Simulation summary

manganese technetium oxide (MnTcO$_3$) in R$\bar{3}$ by r2SCAN+U+rVV10 -> mean atomic volume 11.2 Å³ per atom
B1 Ga1 Mg1 O4 in I$\bar{4}$, compare: elements by PBEsol -> PBEsol band gap 3.99 eV
NiAs-type MnSe by PBE -> site magnetic moment (max.) 4.07 Bohr magnetons, saturation magnetization 0.00 T, energy gain of the FM state over the most stable alternative spin configuration -148.3 meV per magnetic atom
NpNi4Hg in F-43m by r2SCAN -> theoretical VBM–CBM gap 0.00 eV
Ti-Mo-Al compound Ti$_2$MoAl in I4/mmm, (110) surface plane by r2SCAN -> E$_{surf}$ 2.48 J/m2
Gd-Ru-Pb compound GdRuPb in P$\bar{6}$2m by r2SCAN -> magnetic moment per atom 2.33 μB per atom
Cl6 Hg3 Ni2 Te2 in P$\bar{3}$m1 by PBE -> formation energy per atom -0.54 eV atom⁻¹
As2 K5 N9 O4 in P1 by r2SCAN+rVV10 -> theoretical VBM–CBM gap 4.20 eV
zircon-type ScVO$_4$ in I4$_1$/amd by r2SCAN -> theoretical density 3.78 g/cm3, atomisation energy per atom 6.48 eV atom⁻¹ [experiment: density 3600 kg/m³]
sodium nickel gallium fluoride (NaNiGaF$_6$) in P$\bar{3}$1c by r2SCAN+U -> mean atomic volume 12.3 Å³ per atom
tetragonal CeFe₂Si₂ in I4/mmm by r2SCAN -> abs((N_↑ − N_↓)/(N_↑ + N_↓)) at E$_F$ 49 %
sodium aluminum fluoride (NaAlF$_4$) in P2/c by r2SCAN -> magnetic moment per atom 0.00 μB per atom
potassium cadmium palladium fluoride (K$_2$CdPdF$_6$) in Fm$\bar{3}$m by r2SCAN -> theoretical VBM–CBM gap 1.61 eV
cobalt gallium sulfide (Co$_4$GaS$_8$) in F$\bar{4}$3m by r2SCAN -> formation energy per atom -0.52 eV atom⁻¹
bismuth indium sulfide (BiInS$_3$) in Pnma by r2SCAN -> modulus of elasticity in shear 18 GPa, E 47 GPa
Mg2Mn2CrO8 in Cm by r2SCAN+U -> mean atomic volume 10.8 Å³ per atom